Computed values

formula & system & method & remark & energy of the defect at the boundary minus that of the same defect in bulk CuAl₂ [eV] \\
\hline
diffusion of the interstitial C along the (112)[1-10] symmetric tilt grain boundary in θ-CuAl2 & - & RPBE & not checked against measurements; some host atoms leave their sites in the lowest form & -0.28 \\
diffusion of the pair of substitutional Cl and a vacancy on Al sites along the coincidence interface of Al-terminated θ-CuAl2(001) with O-terminated α-quartz SiO2(0001) & matched at 3:5 surface cells, rotated by 15°, SiO2 strained by 3.5% and -0.4% & GGA-PBEsol & the same calculation in r2SCAN missed its lab check; an idealized interface & -3.02 \\